First-principles data

With HSE06 hybrid DFT, we obtain for a Mo interstitial defect (Mo_i) in anatase (TiO2) (remark: a lower state may be missing; an unsure finite-size correction; this method missed its lab check on levels) an emission bandwidth at 300 K for hole capture by a center of charge +5 of 0.66 eV.

With transition-state theory on optB88-vdW//r2SCAN+rVV10, we obtain for the reaction O-H* + Hf(NMe2)4 → O-Hf(NMe2)3* + HNMe2 (with further changes of bonds; Hf(NMe2)4 = tetrakis(dimethylamido)hafnium) on amorphous Si2N2O with 1.7 NH2, 3.4 OH and 3.4 NH per nm² (1.18 nm² cell, gas at 10 Pa) (remark: r2SCAN+rVV10 missed its lab check on sticking probabilities; crowded by its periodic images; its edge-sharing tetrahedra may be unusually reactive; one patch of a glass that a learned potential made; other bonds change too; the adsorbed molecule has a nearly broken bond; the slab has a lower form; with estimated vibrations) a log10(r_net / s⁻¹) per site at 150 °C, competing reactions neglected of 4.1, a log10(r_net / s⁻¹) per site at 250 °C, competing reactions neglected of 3.2, a log10(r_net / s⁻¹) per site at 350 °C, competing reactions neglected of 1.2 and a log10(r_net / s⁻¹) per site at 450 °C, competing reactions neglected of -0.2.

With HSE06 on r2SCAN+rVV10 geometries, we obtain for an unsupported (010) nanosheet comprising 2 cationic layers of orthorhombic Pca21-Hf0.5Zr0.5O2 (P along c, Hf and Zr ordered on alternate planes, F substituted for 2 O per 27 Å² on each face, 2 F per O removed) (remark: not checked against measurements; it may have no barrier to the lower form; only metastable) a surface formation energy (mean of both faces, relative to the crystal and free HF and H2O at 0 K) of -0.89 J/m², an E_rel w.r.t. bulk monoclinic P21/c, HF(g) and H2O(g) at 0 K of -673.2 meV per cation and an abs(E_vac(top face) − E_vac(bottom face)) of 0.00 eV.

With r2SCAN molecular dynamics, we obtain for a recoiling O atom in HfO2 (monoclinic baddeleyite structure, axes a < b < c, β = 99°, bonded to 4 Hf, 192-atom cell at 0 K, kicked along [0.17 -1 0.28], 30° from pointing at a bonded neighbour, on a line that passes 1.1 Å from the Hf atom 1.9 Å ahead, one trajectory after a recoil of 35.7 eV) a recoil atom kinetic energy after 2.71 fs of 32.09 eV, a recoil atom kinetic energy after 3.81 fs of 27.57 eV, a recoil atom kinetic energy after 5.53 fs of 17.92 eV, a recoil atom kinetic energy after 8.27 fs of 14.79 eV, a recoil atom kinetic energy after 12.26 fs of 15.63 eV and a recoil atom kinetic energy after 19.14 fs of 7.65 eV.

Calculations on the aqueous cleavage of the Si-H bond of Si(SiH3)(NH2)(OH)-H (a cluster model of silicon with nitrogen) by HF2⁻ (1 M etchant, 3 more waters treated explicitly, associative channel) with PBE0-D3(BJ)/SMD//B3LYP-D4 (remark: this method missed its lab check) yield a free energy of the pre-reaction complex with respect to the isolated reactants at 25 °C of 22.0 kJ/mol, a Gibbs energy of activation Δ‡G for TS1 measured from the isolated reactants (formation of the Si-F bond, 25 °C) of 39.9 kJ/mol, a Gibbs energy change from the separated reactants to the first intermediate (adduct) at 25 °C of -20.3 kJ/mol, a ΔG_TS2 (Si-O bond forming + H transfer, T = 25 °C, relative to the free reactants) of 56.4 kJ/mol, a relative free energy at 25 °C of the adduct formed as the second intermediate, with the sum of the isolated reactants set to zero of 19.0 kJ/mol and a Gibbs energy of the third transition state relative to the separated reactants (Si-H breaks and H transfer, 25 °C) of 43.0 kJ/mol.

Calculations on O-precovered Ru(0001) (9.8 O per nm²) with adsorbed N2H4 (in-plane cell area 1.02 nm²) with optB88-vdW//rev-vdW-DF2 (remark: the same calculation in rev-vdW-DF2 missed its lab check on clean surfaces) yield a ΔE_ads (negative for stable adsorption) of -1.98 eV and a change in adsorbate binding energy from the clean surface (positive = weakened, negative = strengthened) of -0.30 eV.

Calculations on solid Fe(C7H7O)2 (C7H7O has SMILES CC([O-])=C1C=CC=C1) (crystalline molecular solid, P21/c symmetry, primitive-cell Z = 4) with r2SCAN-D4//rev-vdW-DF2 (remark: the same calculation in rev-vdW-DF2 missed its lab check on differences between like compounds) yield a sublimation energy at 0 K without ZPE of 122.8 kJ/mol, a molar enthalpy of sublimation at T = 298 K of 116.2 kJ/mol and a D4 term of the sublimation energy excluding zero-point and thermal effects of 63.6 kJ/mol.

With DFT (PBEsol), we obtain for wurtzite AlN with Mg on 8.33% of the cation sites and Hf on 8.33% of the cation sites ((0001) film at -2% biaxial strain, one quasi-random Al40Mg4Hf4N48 cell, single domain) (remark: not checked against measurements) a C11 of 360 GPa, a C12 of 161 GPa, a C13 of 118 GPa, a C33 of 332 GPa and a C44 of 89 GPa.

With PBEsol (partly with r2SCAN force constants) + T-matrix and Boltzmann transport, we obtain for C replacing Ga (CGa) in zincblende GaP [F-43m, cubic] (off-centre C configuration with q = -1, phonon–electron scattering omitted) (remark: the same calculation in r2SCAN missed its lab check on dopants that give free carriers; the defect's scattering is probably a little low; from a small supercell, whose images affect the defect strongly) a κ_ph (T = 300 K, n_def = 1 × 10¹⁷ cm⁻³) of 96.6 W m⁻¹ K⁻¹, a lattice thermal conductivity (LTC) with 1 × 10^18 defects/cm^3 at T = 300 K of 93.5 W m⁻¹ K⁻¹, a lattice thermal conductivity at 300 K for a defect concentration of 1 × 10¹⁹ cm⁻³ of 73.8 W m⁻¹ K⁻¹, a lattice thermal conductivity κ_L (300 K, 1e20 defects/cm³) of 35.8 W m⁻¹ K⁻¹ and a κ_lat(300 K) at a defect concentration of 1×10²¹ cm⁻³ of 13.9 W m⁻¹ K⁻¹.

With RPBE//rev-vdW-DF2, we obtain for the reaction NCCN* → CCN* + N* on Ir(111) an activation energy from the adsorbed reactant of 0.90 eV.

Calculations on an O atom (bonded to 3 In and 1 Ga; 2.81 Å from the defect) at an O vacancy holding one H (charge -1; as H on metal; the missing O was bonded to 3 In and 1 Ga; nearest metals In at 2.0 Å, Ga at 2.1 Å, In at 2.5 Å, In at 3.3 Å and In at 3.6 Å) in amorphous ternary oxide containing indium and gallium in a mole ratio of 3 to 1 with LAK on r2SCAN geometries (remark: such values missed their lab check; a learned potential made the glass; it may ionize in a larger cell; metals trap two of the electrons, and in HSE06 such forms are almost never as stable as charge +1; includes a lasting rearrangement of the glass) yield an electric quadrupole coupling constant C_Q of the O-17 nucleus of 2.49 MHz.

With ωB97M-V//ωB97X-D3(BJ), we obtain for gaseous CH2FCH2 (name: 2-fluoroethyl radical) a C 2p weight in the hole orbital created by vertical ionization of 87 %, a H 1s weight in the hole orbital created by vertical ionization of 10 % and a root-mean-square orbital radius r_rms of the electron removed by vertical ionization of 1.3 Å.

With PBEsol on HSE06 geometries, we obtain for a vacancy of Si next to interstitial H in diamond cubic Si [Fd-3m] (charge -1, spin 1, about C3v symmetry) (remark: the ground state is unsure) a net unpaired spin on all hydrogen atoms combined of 0.07 electrons and a net unpaired spin on all silicon atoms combined of 1.93 electrons.

With r2SCAN meta-GGA, we obtain for Co on Ga's site in wurtzite GaN [P63mc] (in its lowest form at each charge) (remark: not checked against measurements) a min eig(P_ij), elastic dipole tensor, q = +1, E_F − E_VBM = 0 (positive for expansion) of -2.0 eV, a second-largest principal value of the elastic dipole tensor P_ij at q = +1 with the Fermi level at the valence band edge (positive sign for expansion) of 1.0 eV and a maximum eigenvalue of the elastic dipole tensor P_ij for q = +1 and E_F = E_VBM (positive = expansive) of 1.0 eV.

With ωB97M-V//ωB97X-D3(BJ), we obtain for the reactant complex (RC) for the ligand-exchange reaction MoO2Br2 + BH3 → MoH(O)2Br + BH2Br in the gas phase (singlet state) (remark: not checked against measurements) an enthalpy change from the free reactants at 298 K of -74.2 kJ/mol.

Calculations on the Co–Bi pair (neutral atoms, isolated) (collision treated classically, repulsive wall only, lowest state found, as a function of relative translational energy) with scalar-relativistic PBE0 (remark: not checked against measurements) yield a transport cross-section σ_tr at E = 100 eV of 4.77 Å², a transport cross-section σ_tr at E = 300 eV of 3.05 Å², a transport cross-section σ_tr at E = 1000 eV of 1.70 Å² and a transport cross-section σ_tr at E = 3000 eV of 0.939 Å².

Calculations on Zr on W's site in 2H-WSe2 [P63/mmc] with G0W0@r2SCAN + r2SCAN+rVV10 relaxation energies (remark: less sure for a partly filled d or f shell; a lower state may be missing; not converged with the cell's size; not checked against measurements) yield an acceptor ionization energy (0/-) of 0.32 eV.

With a mean-field microkinetic model on r2SCAN+rVV10//rev-vdW-DF2 (worse than guessing on published processes), we obtain for thermal ALD of Al3Sc on Al/Sc-terminated Al3Sc(111) from Sc(Me-amd)3, then AlH3(N(CH3)3) (doses: 10 Pa for 2 s then 100 Pa for 10 s, with 5 s purges, Me-amd: N,N'-dimethylacetamidinate) (remark: this model missed its lab check; the precursor already loosens a ligand as it lands; the model has no sink for the precursor's carbon, so any that stays limits growth; saturation is unsure, as dense layers rebuild the surface; no growth of Al3Sc, with solid AlN favoured; that may be false, as this functional puts deposition too far uphill; the co-reactant alone keeps depositing its own metal) a net areal density of Al atoms added per cycle at 200 °C of 0.00 atoms/nm², a net areal density of Sc atoms added per cycle at 200 °C of 0.00 atoms/nm², a net areal density of Al atoms added per cycle at 300 °C of 0.00 atoms/nm², a net areal density of Sc atoms added per cycle at 300 °C of 0.00 atoms/nm², a net areal density of Al atoms added per cycle at 400 °C of 0.00 atoms/nm² and a net areal density of Sc atoms added per cycle at 400 °C of 0.00 atoms/nm².

With scalar-relativistic LDA, we obtain for the Si–Ba pair (neutral atoms, isolated) (lowest state found, E(AB) − E(A) − E(B)) (remark: not checked against measurements) a V(r = 2 Å) of 0.752 eV, a V(r = 2.2 Å) of -0.924 eV and a V(r = 2.4 Å) of -1.561 eV.

With RPBE on rescaled r2SCAN geometries, we obtain for a free-standing 0.22 nm thick (110) film of Mo [Im-3m] (1 atomic layer) (remark: not checked against measurements; the relaxation wasn't fully converged) an energy ΔE above the bulk crystalline phase (T = 0 K) of 2.773 eV atom⁻¹ and a surface excess energy based on nominal area at 0 K of 3.12 J/m².

With r2SCAN+rVV10, we obtain for initially bare Ag(100), after adsorbing 12.0 Cl per nm² (1.33 nm² cell) (remark: a rebuilt layer, which a real surface needn't reach) a number of severed backbonds in the slab cell of 50.

With HSE06 hybrid DFT, we obtain for polar orthorhombic (Pca21) Hf0.5Zr0.5O2 with Nb on 12.5% of the cation sites and N on 6.25% of the anion sites (stress-free, one quasi-random Hf14Zr14Nb4O60N4 cell) a direction-averaged clamped-strain static permittivity of 25.5, an ε_a at fixed strain (static, long axis) of 21.3, a static relative permittivity ε_r along the b axis at constant strain of 27.3 and a static dielectric constant along the polar c axis at fixed strain of 28.0.

Calculations on the aqueous cleavage of the Si-N bond of Si(OH)2F-NHSiH3 (a cluster model of silicon nitride) by water (helped by H3PO4) (3 further explicit waters, etchant at 1 mol/L, associative path) with PBE0-D3(BJ)/SMD//B3LYP-D4 (remark: this method missed its lab check) yield a free energy of the pre-reaction complex with respect to the isolated reactants at 25 °C of 17.5 kJ/mol, a Gibbs energy of activation Δ‡G for TS1 measured from the isolated reactants (formation of the Si-O bond, 25 °C) of 37.7 kJ/mol, a Gibbs energy change from the separated reactants to the first intermediate (adduct) at 25 °C of 36.1 kJ/mol, a ΔG(separated reactants → TS2) at 25 °C (H transfer) of 35.0 kJ/mol, a relative free energy at 25 °C of the adduct formed as the second intermediate, with the sum of the isolated reactants set to zero of 32.1 kJ/mol and a Gibbs free energy of the third intermediate (adduct) relative to the separated reactants at 25 °C of 7.1 kJ/mol.

With r2SCAN meta-GGA, we obtain for an O atom (bonded to 1 In, 1 Ga and 2 Zn at 1.87 to 2.18 Å) in amorphous In-Ga-Zn oxide (In:Ga:Zn = 1:1:2) (defect-free, quenched sample 1) (remark: such values missed their lab check; a learned potential made the glass) an electric quadrupole coupling constant C_Q of the O-17 nucleus of -2.87 MHz and an EFG tensor asymmetry of 0.59.

Calculations on a 4-layer stack of H-MoTe2 in AbA CaC AcA CaC stacking (sites lettered from the bottom, anions in capitals) with r2SCAN+rVV10 yield a vdW gap d_vdW between layers 1 and 2 from the bottom (atomic plane to atomic plane) of 3.570 Å, a vdW gap d_vdW between layers 2 and 3 from the bottom (atomic plane to atomic plane) of 3.526 Å and a vdW gap d_vdW between layers 3 and 4 from the bottom (atomic plane to atomic plane) of 3.530 Å.

With HSE06 hybrid DFT, we obtain for Br replacing Ge (BrGe) in GeSi3 [P-4m2, tetragonal] (chemically ordered alloy) (remark: a charge may not be stable; this method missed its lab check on levels) a ZPL position for electron capture by a center of charge +2 of 0.68 eV, a relaxation energy for electron capture in charge state +2 of 0.02 eV, a peak emission energy E_em for electron capture at charge +2 (if radiative) of 0.66 eV and an emission FWHM at 300 K for electron capture in charge state +2 of 0.08 eV.

With DFT (PBEsol), we obtain for polar Pca2₁ Hf0.5Zr0.5O2 containing Er on 6.25% of cation sites together with compensating O-site vacancies on 1.56% of O sites ((001) film, ε_xx = ε_yy = -2%, single SQS cell (Hf15Zr15Er2O63)) (remark: not checked against measurements) a lattice parameter a of 5.147 Å, a cell length b of 4.948 Å and a unit-cell dimension along the c axis of 5.154 Å.

Calculations on the initial uptake of bis(ethylcyclopentadienyl)ruthenium after the inhibitor 1,3-dimethylimidazol-2-ylidene (100 Pa; a full layer wherever it stays) on bare Ru(0001) versus amorphous SiO2 with 4.1 OH per nm² (precursor at 10 Pa) with transition-state theory on r2SCAN+rVV10 (no better than guessing on published processes) (remark: this method missed its lab check on sticking probabilities; first steps on ideal surfaces, not a film's selectivity; one patch of a glass that a learned potential made; the limits are for a further step that takes 1 s or no time; the slab has a lower form; this approach missed its lab check on selectivity; uptake on Ru(0001) is rough; uptake on SiO2 is rough) yield a lower limit of log_10[R_uptake(Ru(0001))/R_uptake(SiO2)] at 150 °C of -8.3 and an upper end of the range of log10(rate on Ru(0001) / rate on SiO2) for uptake at 150 °C of -5.9.

Calculations on a Ga atom (bonded to 4 O at 1.83 to 1.92 Å) in a-InGaZnO4 (low density, 5.53 g/cc) (quenched sample no. 6, free of defects) with r2SCAN meta-GGA (remark: such values missed their lab check; a learned potential made the glass) yield a ⁷¹Ga quadrupolar coupling constant C_Q of 21.9 MHz and an EFG tensor asymmetry of 0.33.

With r2SCAN meta-GGA, we obtain for the Σ39 (111) twist grain boundary in fcc Al (remark: not checked against measurements) a Griffith work of fracture to the crystal's plain, relaxed surfaces of 1.55 J/m² and a work of separation of the perfect crystal along the grain boundary planes of 1.87 J/m².

With HSE06 hybrid DFT, we obtain for Pt replacing Ga (PtGa) in CuAu-ordered GaAlAs2 [P-4m2, tetragonal] (ordered alloy, chemical potentials referenced to the elemental phases) (remark: a hybrid suits this metal reservoir poorly; not checked against measurements) a midgap formation energy of 2.02 eV, a thermodynamically stable charge state at E_F = E_VBM + E_g/2 of -1 e, a ΔE_f(q = +1) with the Fermi energy at the VBM of 1.79 eV, a ΔE_f(q = 0) with the Fermi energy at the VBM of 2.12 eV, a ΔE_f(q = -1) with the Fermi energy at the VBM of 2.94 eV and a ΔE_f(q = -2) with the Fermi energy at the VBM of 4.44 eV.

With r2SCAN meta-GGA, we obtain for an Al interstitial defect (Al_i) in zincblende CdS (remark: the guest may have taken a host atom's site) an aluminum Bader net charge at a total defect charge of +1 of 2.15 e.